{"compound": "orthorhombic Rb2GaAlS4", "space_group": "Fddd", "method": "r²SCAN+rVV10", "electron band mass [m_e]": 0.45}
{"compound": "orthorhombic Yb(BH4)2 (ytterbium(II) borohydride)", "space_group": "Fddd", "method": "r²SCAN shifted to the HSE06 gap", "direct-transition absorption onset at α = 1 × 10⁴ cm⁻¹ [eV]": 2.82, "calculated absorption onset relative to the band gap [eV]": 0.07, "direct-transition absorption onset at α = 10 × 10⁴ cm⁻¹ [eV]": 3.49, "589 nm absorption coefficient due to k-conserving transitions [per μm]": 0.00, "limiting efficiency of a 0.5-micrometre-thick solar cell based on the direct absorption spectrum [%]": 6.6}
{"compound": "Nb2CoSi2", "space_group": "Immm", "method": "r2SCAN", "elastic constant C44 [GPa]": 166, "elastic constant C55 [GPa]": 112, "elastic constant C66 [GPa]": 169}
{"compound": "tetragonal Sc2HfRh", "space_group": "P4/mmm", "method": "r2SCAN", "mean Bader effective charge QB of Sc [e]": 1.38, "mean Bader effective charge QB of Hf [e]": -0.83, "mean Bader effective charge QB of Rh [e]": -1.93}
{"compound": "orthorhombic Th2Al7", "space_group": "Pbam", "method": "r2SCAN", "formation enthalpy [eV per atom]": -0.36}
{"compound": "ScMnCo4", "space_group": "F-43m", "method": "r2SCAN", "formation enthalpy [eV per atom]": -0.24}
{"compound": "orthorhombic Ba3Pd2In9", "space_group": "Immm", "method": "r2SCAN", "V/N [Å³/atom]": 27.6}
{"compound": "SrGa4Sn2", "space_group": "C2/c", "method": "r2SCAN", "4d-projected local density of states at the Fermi level per eV per strontium atom": 0.13, "4s-projected local density of states at the Fermi level per eV per gallium atom": 0.053, "4p-projected local density of states at the Fermi level per eV per gallium atom": 0.16, "5s-projected local density of states at the Fermi level per eV per tin atom": 0.049, "5p-projected local density of states at the Fermi level per eV per tin atom": 0.25}